{"formula": "Pt₂S₂SeTe", "sg": "Pm", "xc": "HSE06+D3(BJ)", "formation energy per atom [eV per atom]": -0.48}
{"formula": "CsO₄Se", "sg": "P-1", "xc": "OFR2", "remark": "doubtful: it relaxed to a cell whose proportions differ from the given one's by over 8%", "formation energy per atom [eV per atom]": -0.97}
{"formula": "Zr3NiAgCuAl3", "sg": "P-6", "xc": "vdW-DF2", "formation energy per atom [eV per atom]": -0.44}
{"formula": "In2Ga5Sb7", "sg": "R3m", "xc": "HSE06", "formation energy per atom [eV per atom]": -0.23}